Computed values

Task: estimate the r²SCAN ΔSCF on HSE06 geometries result for an O atom (bonded to 4 Hf at 2.03 to 2.42 Å; 4.8 Å into the amorphous HfO2 from the interface) in a stack of amorphous HfO2 on amorphous In3GaZn2O8 (remark: atoms' shifts narrowly missed their lab check; one small model of the interface).
Answer: core-level shift (CLS) of O 1s from its mean binding energy at interior sites of the amorphous HfO<sub>2</sub> 0.23 eV

Q: What does HSE06 ΔSCF on r²SCAN geometries give for the Si<sub>La</sub>–Si<sub>La</sub> pair in hexagonal lanthanum oxide (charge 0, atom: O with 1 Si at 1.64 Å and 3 La at 2.51 to 3.27 Å, 1.6 Å from the defect) (remark: such values missed their lab check)?
A: The O 1s core-level shift relative to the same site in the perfect crystal is 0.79 eV and the O 1s core-level binding energy shift relative to the average over O sites in the perfect crystal is 0.92 eV.

Q: What does PBEsol ΔSCF on r²SCAN+rVV10 geometries give for an O atom (bonded to C, and to Al of the surface; O-C 1.19 Å, O-surface Al 1.97 Å) of intact adsorbed CoCp(CO)2 on clean AlN(10-10) surface (surface coverage 1.08 nm⁻²) (remark: not checked against measurements)?
A: The core-level O 1s binding-energy shift (relative to O bonded to C in gaseous CoCp(CO)2) is -0.54 eV.

Task: estimate the r²SCAN ΔSCF on r²SCAN+rVV10 geometries result for an O atom (bonded to C; one of 3 alike) of intact adsorbed Cr(CO)6 on bare Ru(0001) surface (surface coverage 0.99 nm⁻²) (remark: not checked against measurements; at best metastable, as a reacted form is lower; a charge-transfer final state, so the main line may lie higher).
Answer: BE(O 1s) + Φ(adsorbate-free surface) − BE(O 1s, O bonded to C in Cr(CO)<sub>6</sub> gas) -2.08 eV and O 1s BE shift due to final-state effects, referenced to O bound to C in Cr(CO)<sub>6</sub> vapor (WF of the adsorbate-free surface added to the BE) -2.20 eV

Task: estimate the LAK ΔSCF on r²SCAN geometries result for an O atom (of a hydroxyl; neighbours Zn at 1.93 Å (which has 4 O), Zn at 1.96 Å (4 O); H at 0.985 Å; 0.99 Å from the defect) at interstitial H (charge -1; as a hydroxyl; nearest metals Zn at 2.4 Å, In at 2.5 Å, Zn at 2.6 Å, Zn at 3.0 Å and In at 3.0 Å) in amorphous 2:1:2 indium-gallium-zinc oxide (remark: a learned potential made the glass; it may ionize in a larger cell; metals trap two of the electrons, and in HSE06 such forms are almost never as stable as charge +1; includes a lasting rearrangement of the glass; without the cell's charged background, about 0.2 eV higher per unit of positive charge).
Answer: core-electron binding energy shift ΔCEBE of O 1s from the O mean in the defect-free film 0.96 eV

Task: estimate the HSE06 ΔSCF on r²SCAN geometries result for the La<sub>Hf</sub>–F<sub>O</sub> pair in m-hafnium oxide (charge 0, on the O site with 3 Hf at 2.04 to 2.14 Å, atom: O with 2 Hf at 1.98 to 2.09 Å and 1 La at 2.24 Å, 2.2 Å from the defect) (remark: such values missed their lab check).
Answer: O 1s core-level shift relative to the same site in the perfect crystal -0.41 eV and O 1s core-level binding energy shift relative to the average over O sites in the perfect crystal -0.67 eV

Task: estimate the r²SCAN ΔSCF on HSE06 geometries result for an O atom (bonded to 2 Al at 1.79 to 1.98 Å and 1 Zr at 2.04 Å; 4.8 Å from the defect's centre; 0.2 Å into the amorphous Al2O3 from the interface) at an O vacancy (charge 0; 0.9 Å into the amorphous Al2O3 from the interface) in a stack of all-amorphous ZrO<sub>2</sub>-on-Al<sub>2</sub>O<sub>3</sub> stack (remark: atoms' shifts narrowly missed their lab check; one small model of the interface; includes a wider rearrangement of the stack).
Answer: defect-induced shift in the O 1s binding energy of the same atom 0.14 eV

Task: estimate the HSE06 ΔSCF result for an O atom (bonded to 1 Si at 1.64 Å and 1 Hf at 2.02 Å with an angle of 140°; 4.0 Å from the defect's centre; 0.8 Å into the amorphous HfO2 from the interface) at a Si dangling bond (backed by three Si) with N in place of the Si (charge 0; 1.2 Å into the Si from the interface) in a stack of HfO<sub>2</sub>-covered Si(001) (remark: atoms' shifts narrowly missed their lab check; one small model of the interface).
Answer: defect-induced shift in the O 1s binding energy of the same atom -0.49 eV

Q: What does HSE06 ΔSCF on r²SCAN geometries give for the Ta<sub>Hf</sub>–Mg<sub>Hf</sub> pair in ordered Hf<sub>0.5</sub>Zr<sub>0.5</sub>O<sub>2</sub> (space group Pc) (polar orthorhombic phase, Hf and Zr in alternate (001) planes, charge -1, atom: O with 1 Ta at 1.87 Å, 1 Zr at 2.22 Å and 1 Mg at 2.28 Å, 1.9 Å from the defect) (remark: such values missed their lab check)?
A: The O 1s core-level shift relative to the same site in the perfect crystal is 0.09 eV and the O 1s core-level binding energy shift relative to the average over O sites in the perfect crystal is -0.15 eV.

Q: What does HSE06 ΔSCF give for an O atom (bonded to 4 Ga at 1.97 to 2.19 Å; 0.2 Å from the defect's centre; 1.4 Å into the GaN from the interface at the Ga face (0001) of GaN) at an N vacancy (charge 0; spin moment 1 μB; 1.3 Å into the GaN from the interface at the Ga face (0001) of GaN) in a stack of GaN/SiO<sub>2</sub> heterostructure formed on the polar surfaces of GaN (remark: atoms' shifts narrowly missed their lab check; one small model of the interface; the mean of any spin-split line; atoms move off their sites; includes this model's interface dipole)?
A: The O 1s binding energy shift relative to the average inside the defect-free amorphous SiO<sub>2</sub> is -0.19 eV.

Q: What does LAK ΔSCF on r²SCAN geometries give for a random atom in amorphous 1:2:1 indium-gallium-zinc oxide (no defects) (remark: not checked against measurements; a learned potential made the glass)?
A: The site-averaged oxygen 1s core-electron binding energy shift (ΔCEBE) for the 7 sites bonded to 2 indium and 1 gallium atoms, relative to the oxygen mean in the defect-free film is -0.37 eV, the O 1s core-level shift (CLS) averaged over the 6 sites with 2 In, 1 Ga and 1 Zn as bonded neighbours, referenced to the mean O binding energy in the defect-free film is -0.19 eV, the site-averaged oxygen 1s core-electron binding energy shift (ΔCEBE) for the 14 sites bonded to 1 indium and 2 gallium atoms, relative to the oxygen mean in the defect-free film is 0.05 eV, the O 1s core-level shift (CLS) averaged over the 4 sites with 1 In, 2 Ga and 1 Zn as bonded neighbours, referenced to the mean O binding energy in the defect-free film is 0.34 eV, the O 1s core-level shift (CLS) averaged over the 8 sites with 1 In, 1 Ga and 1 Zn as bonded neighbours, referenced to the mean O binding energy in the defect-free film is -0.22 eV and the O 1s core-level shift (CLS) averaged over the 4 sites with 1 In, 1 Ga and 2 Zn as bonded neighbours, referenced to the mean O binding energy in the defect-free film is -0.05 eV.

Task: estimate the PBEsol ΔSCF on r²SCAN+rVV10 geometries result for an O atom (bonded to O and Si of the surface) of adsorbed atomic O on α-quartz SiO2(10-10) with 7.6 vicinal silanols per nm² (coverage 0.76 per nm²) (remark: not checked against measurements; at best metastable, as a reacted form is lower; a bond of the surface opens; less sure, as electrons probably drifted into a level that the hole pulls down).
Answer: O 1s CLS relative to O coordinated to 2 H in an isolated H<sub>2</sub>O molecule -0.74 eV